* RbAgI2 in Cmcm: r2SCAN+rVV10 volume 39.8 Å³/atom
* Ag2ZnCoF6 in P21/c: r2SCAN+U volume 12.5 Å³/atom